compound & space group & theory & ⟨q_Bader⟩ (W) [e] & ⟨q_Bader⟩ (N) [e] \\
\hline
WN & Pm-3m & DFT-r2SCAN & 1.46 & -1.46 \\